First-principles data

Calculations on S substituting for C in 2H-SiC in P63mc (1 in 18) with HLE16 (remark: doubtful) yield an index of refraction n for 193 nm light of 3.953.

With BEEF-vdW, we obtain for BaPd2Al5 (010) in Immm, No. 71 (14.6 Å thick film) a DOS within ~0.2 eV of EF of 0.389 states/eV per atom.

Calculations on the (010) surface of RuAl2 in Fddd (6.0 Å film) with HSE03 (remark: doubtful) yield an electron work function of 4.8 eV.

Calculations on a (10-10) thin film of SrAl (roughly 12 Å in thickness, outermost Al sites occupied by In) with HSE06 yield a DOS within ~0.2 eV of EF of 0.785 states/eV per atom.

Calculations on Ga2NAs (11-20) in R3m, No. 160 (7.2 Å thick film) with PBEsol yield an electron affinity χ of 4.4 eV.

With rVV10, we obtain for RhNi3 (111) in Pm-3m, No. 221 (8.2 Å thick film) an electron work function of 5.3 eV.

With HSE06, we obtain for delta-Pd2Al3 in P-3m1 a calculated electronic band gap of 0.0 eV.

Calculations on W on the Sc site in Heusler ScCu2Ga in Fm-3m, No. 225 (1-in-8 replacement) with OFR2 yield a DOS within ~0.4 eV of EF of 0.311 states/eV per atom.

With r2SCAN, we obtain for Y4RuIr in C2/c a DOS within ~0.4 eV of EF of 0.759 states/eV per atom.

With HSE06, we obtain for the (111) surface of Ni6In2N in Fm-3m (13.0 Å film) (remark: doubtful: it includes the strain energy of another functional's geometry) a surface energy of 1.4 J/m^2.

Calculations on HfFe5B2 in Immm, No. 71 with BLYP yield a DOS within ~0.4 eV of EF of 0.625 states/eV per atom, a DOS spin polarization near EF of -19.63 % and a largest on-site spin moment of 2.068 Bohr magnetons.

With PBEsol+DMFT, we obtain for a neutral Sr interstitial in SrRh2O6 in P-31m (27-atom cell) a highest long-lived on-site d-electron moment in the paramagnetic (PM) phase of 0.669 Bohr magnetons and a maximum instantaneous local moment of a d shell of 1.587 Bohr magnetons.

Calculations on a neutral Ti-site vacancy in LaTi2Zn9 in C2/m, No. 12 (36-atom simulation cell) with r2SCAN yield an average outward relaxation of the first-neighbor shell around the defect of 0.021 angstrom and a max. displacement of host atoms of 0.066 angstrom.

Calculations on Ru substituting for Fe (site 1 of 3) in FeGa in R-3m (1 in 13) with r2SCAN yield a DOS within ~0.4 eV of EF of 0.471 states/eV per atom, a DOS spin polarization near EF of -50.53 % and a largest on-site spin moment of 2.837 Bohr magnetons.

Calculations on ordered AgTe0.5S0.5 (110) in Cmc21, No. 36 (12.2 Å thick film) with r2SCAN yield an electron affinity χ of 4.2 eV.

Calculations on Te substituting for Se in BeZn3Se4 in P-43m (1 in 16) with r2SCAN yield a cell parameter a of 5.569 angstrom, a ⟨dNN⟩ (dopant site, 4-fold coordination) of 2.547 angstrom and a ΔV_atom/V_atom of 1.595 %.

With r2SCAN+D3(BJ), we obtain for MoVTe4 in Cm, No. 8 a mean interlayer distance of 6.617 angstrom.

Calculations on Nb2MoGa2 (101) in P4/mbm, No. 127 (10.9 Å thick film) with r2SCAN yield a surface energy of 2.5 J/m^2.

With HSE06, we obtain for ScMnAsO in P4/nmm a DOS within ~0.4 eV of EF of 0.188 states/eV per atom, a DOS spin polarization near EF of -6.28 % and a largest on-site spin moment of 4.181 Bohr magnetons.

Calculations on MgPdGa (10-10) in P-62m, No. 189 (14.9 Å thick film) with r2SCAN yield a mean NN distance of 2.636 angstrom, a geometric slab thickness excluding atomic radii of 12.91 angstrom and a closest atom–atom distance of 2.540 angstrom.

Calculations on CeCoGeH in P4/nmm, No. 129 with HISS yield a calculated electronic band gap of 0.0 eV.

With r2SCAN, we obtain for Pd6CoAl2 in Fmmm, No. 69 a mean atomic volume of 14 Å³ per atom.

With PBEsol, we obtain for Sr on the Ba site in BaCoSi2 in Pmmn, No. 59 (1-in-8 replacement) a substitutional energy of 0.1 eV.

With r2SCAN+SOC, we obtain for ZrMoGe (010) in Pnma, No. 62 (3.5 Å thick film) an electron work function of 3.8 eV.

Calculations on Cd on the Al site in full-Heusler Co2FeAl (1-in-8 replacement) with HSE06 (remark: doubtful: it includes the strain energy of another functional's geometry) yield a substitutional energy of 2.6 eV.

With PBEsol, we obtain for S substituting for O in Sr2CoNbO6 in Fm-3m (1 in 24) a substitutional energy of 4.1 eV.

With LDA, we obtain for MgRhCoSi (110) in F-43m, No. 216 (4.1 Å thick film) (remark: doubtful: it includes the strain energy of another functional's geometry) a surface energy of 1.6 J/m^2.

With r2SCAN, we obtain for a neutral Al-site vacancy (site 1 of 6) in PtNi2Cu3Al6 in P4mm, No. 99 (48-atom simulation cell) a DOS within ~0.4 eV of EF of 0.288 states/eV per atom.

Calculations on In3Ga3N5As in P3m1, No. 156 with r2SCAN yield a cell parameter a of 3.479 angstrom and a length of lattice vector c of 17.38 angstrom.

Calculations on LaSbO4 (001) in C2/c, No. 15 (4.1 Å thick film) with HSE06 yield an ionization potential (IP) of 6.4 eV.

Calculations on SrPdCuGe2 (100) in I-4m2, No. 119 (8.6 Å thick film) with HSE12 yield a calculated electronic band gap of 0.0 eV.

Calculations on YScO4 (010) in Cm, No. 8 (5.3 Å thick film) with HSE06 yield a surface energy of 1.4 J/m^2.